DFT results

PBEsol predicts that ordered W0.5Mo0.5O3 (P4cc) has a unit cell dimension a of 5.212 Å and a unit-cell parameter c of 7.933 Å.
rSCAN gives a sheet of Hf2SeSTe2 (remark: doubtful: it includes the strain energy of another functional's geometry) an alloy formation energy referenced to the corresponding HfSeTe and HfSTe sheets of -1.422 meV per atom.